Simulation summary

When an As-on-Ga substitution (AsGa) in ZnInGaO4 (indium gallium zinc oxide) (R3m, no. 160) (ordered model, charge +2) is calculated with DFT-r2SCAN, the nearest-neighbor As–O distance (3 O atoms) is 1.77 angstrom, the k_stretch(As–O) for the 3 nearest O atoms is 15.6 eV/Å², the 4th shortest As–O interatomic distance is 1.83 angstrom, the bond-stretching force constant k between As and its 4th closest O atom is 8.6 eV/Å², the 5th shortest As–O interatomic distance is 1.85 angstrom and the bond-stretching force constant k between As and its 5th closest O atom is 7.5 eV/Å².

When an As-on-Zn substitution (AsZn) in wurtzite zinc oxide (charge +3) is calculated with DFT-r2SCAN, the nearest-neighbor As–O distance (4 O atoms) is 1.72 angstrom and the k_stretch(As–O) for the 4 nearest O atoms is 22.9 eV/Å².

We ran DFT-PBEsol on an As-on-Ga substitution (AsGa) in beta-gallium(III) oxide (C2/m, no. 12) (octahedral Ga site, charge +2) and found that its nearest-neighbor As–O distance (2 O atoms) is 1.84 angstrom, its k_stretch(As–O) for the 2 nearest O atoms is 8.7 eV/Å², its distance between As and its 3rd closest O neighbor is 1.85 angstrom, its As–O stretching force constant for the 3rd nearest O atom is 7.6 eV/Å², its 4th shortest As–O interatomic distance is 1.89 angstrom and its bond-stretching force constant k between As and its 4th closest O atom is 6.0 eV/Å².

We ran DFT-r2SCAN on As on Al's site in α-Al2O3 (R-3c) (charge -2, As relaxed off the site) and found that its distance r(As–O) to the 3 nearest O atoms adjacent to As or to its site before relaxation is 2.00 angstrom, its As–O bond-stretching force constant k (3 closest O among the neighbours of As and of its original site) is 6.9 eV/Å², its length of the 4th to 6th shortest As···O contacts among O atoms neighboring As or its site before relaxation is 2.80 angstrom and its k_stretch(As–O) for the 4th–6th closest O to As among those adjacent to it or to its initial site is 1.7 eV/Å².

When As in an interstitial position (As_i) in MgO (magnesium oxide) (Fm-3m, no. 225) (charge +3) is calculated with DFT-r2SCAN, the nearest-neighbor As–O distance (3 O atoms) is 1.79 angstrom, the k_stretch(As–O) for the 3 nearest O atoms is 18.5 eV/Å², the minimum arsenic–magnesium separation r_min is 2.22 angstrom and the bond-stretching force constant k between As and its nearest Mg neighbor is 16.6 eV/Å².